compound & symmetry & case & lab value & theory & remark & result \\
\hline
A15 triniobium aluminide & - & uniaxial strain ε = -1.5% along [001] & - & HISS & - & density of states within about 0.2 eV of the Fermi energy 0.834 states/eV per atom; strain energy per atom -3.441 meV atom⁻¹; uniaxial stress σ (positive in tension) 0.392 GPa \\
InAlSe2 & I-42d & at 1 GPa & - & r2SCAN & - & conduction-band effective mass 0.33 m0 \\
ordered Sc$_{0.375}$Ga$_{0.125}$Al$_{0.5}$N & Cm, #8 & -2% isotropic strain within the (010) plane & - & MACE-MPA-0+D3(BJ) (machine-learned potential) & - & atomic volume 11.6 A^3/atom \\
SiSeS & Pbcm, #57 & Pbcm-ordered, unlike-pair fraction 33% & SiSeS (phase not stated): density = 2.63 g/cm³ (orthorhombic, shock-synthesised) & HSE06+D3 & - & lattice parameter a 10.27 angstrom; lattice parameter b 5.752 angstrom; c 5.684 angstrom; crystallographic density D$_x$ 2.753 g/cm³; mean distance to the closest neighbouring atom 2.176 angstrom \\
RuAg & Pm-3m, #221 & - & - & HSE06 & - & calculated band gap 0.00 eV \\
Fe$_2$CoPt$_3$Ni$_2$ & R3m, #160 & - & - & EAM (force field) & - & softest optical mode frequency at q = 0 (negative if unstable) 30.25 cm-1 \\
HfPd$_8$ & I4/mmm, #139 & - & - & r2SCAN & - & crystallographic density D$_x$ 12.40 g/cm³; mean distance to the closest neighbouring atom 2.775 angstrom; lattice parameter a 8.361 angstrom; c 3.947 angstrom; ⟨d$_{NN}$⟩ (Hf site, 12-fold coordination) 2.780 angstrom \\
K$_6$Fe$_2$O$_5$ & Cm, #8 & uniaxial strain ε = -0.8% along [001] & - & PBEsol & doubtful & conduction-band effective mass 2.50 m0 \\
CaZnCdTeO$_6$ & R3, #146 & - & - & PBEsol & - & heat of formation -1.65 eV atom⁻¹ \\
NbCoGa & P-62m, #189 & - & - & SevenNet-0 (machine-learned potential) & doubtful: it relaxed to a cell whose proportions differ from the given one's by over 8% & softest optical mode frequency at q = 0 (negative if unstable) 94.01 cm-1 \\
Mg2PbZnTe4 & Cm & on the lattice of Mg2CdZnTe4 & - & PBEsol & - & mean distance to the closest neighbouring atom 2.737 angstrom; ⟨d$_{NN}$⟩ (Pb site, 4-fold coordination) 3.017 angstrom \\
YLuSb & P4/nmm & - & - & PET-MAD-S 1.6 (machine-learned potential) & - & Hill-averaged shear modulus G$_H$ 31.19 GPa; Hill Young's modulus E$_H$ 79.64 GPa; second-order elastic constant C$_{11}$ 84.92 GPa; second-order elastic constant C$_{12}$ 56.44 GPa; second-order elastic constant C$_{13}$ 28.32 GPa; second-order elastic constant C$_{33}$ 141.7 GPa \\